Simulation summary

Formula	Symmetry	Functional	Elastic stiffness coefficient c33 [GPa]	Elastic stiffness coefficient c44 [GPa]	VRH Poisson's ratio	Longitudinal wave velocity of the polycrystalline aggregate [km s⁻¹]	S-wave velocity of the polycrystalline material [km s⁻¹]	ΘD (elastic) [K]
Al₂Ir₃Ta	P4/mmm, #123	DFT (PBEsol)	418.1	161.1	0.271	5.369	3.011	413.0
CuIrTi₂Hf₂	P4/mmm, #123	DFT (PBEsol)	209.9	90.55	0.300	4.630	2.473	322.9